Computed values

1. Cu at the coincidence boundary between Ir (111) and TiN (001), solute occupying the most compressed Ir site, one per 1.02 nm², surface cells matched 16:11, rotated by 4.3°, TiN strained 3.6% and 0.3%: r²SCAN (remark: not checked against measurements; an idealized interface, with no sites tried inside the TiN) ΔE$_{seg}$ (bulk Ir substitutional reference, negative = exothermic segregation) -0.26 eV
2. Sn segregant at the O-terminated Ir(111)/SiO$_{2}$(0001) coincidence interface (SiO$_{2}$ as α-quartz), area per solute 0.83 nm², supercell with 13:4 surface cells, rotation angle 13.9°, in-plane strains in SiO$_{2}$ of -0.4% and -0.4%: r²SCAN (remark: not checked against measurements; an idealized interface, with no sites tried inside the SiO2; the partner has distorted) solute binding energy at the most stable site relative to a substitutional site in bulk Ir, negative if bound -2.14 eV
3. Nb segregated at the Σ5 (310)[001] symmetric tilt grain boundary in fcc Ir, solute swapped for an Ir atom 2.9 Å from the plane of the boundary, one per 0.94 nm² of boundary area: r²SCAN (remark: this method missed its lab check) ΔE$_{seg}$ (bulk Ir substitutional reference, negative = exothermic segregation) 0.11 eV
4. Co at the coincidence interface of Ir(111) with N-terminated wurtzite AlN(000-1), one solute atom per 0.77 nm², matched at 4:3 surface cells, rotated by 30°, AlN strained by 1% and 1%: PBEsol (remark: not checked against measurements; an idealized interface, with no sites tried inside the AlN) solute binding energy at the most stable site relative to a substitutional site in bulk Ir, negative if bound -0.38 eV
5. Mg segregant at the coincidence interface between Ir(111) and β-Si$_{3}$N$_{4}$(0001), preferred interstitial site, one solute in every 1.60 nm², 25:3 surface cells coincident, 30° twist, Si$_{3}$N$_{4}$ lattice strained by 3.2% and 3.2%: r²SCAN (remark: not checked against measurements; an idealized interface, with no sites tried inside the Si3N4) ΔE$_{seg}$ (bulk Ir substitutional reference, negative = exothermic segregation) -1.62 eV